At the HSE06 level, AgH (P63/mmc) shows a volume of 10.6 Å³/atom.
At the PBEsol level, SrCu2Te2 (I4/mmm) shows a formation energy of -0.62 eV/atom.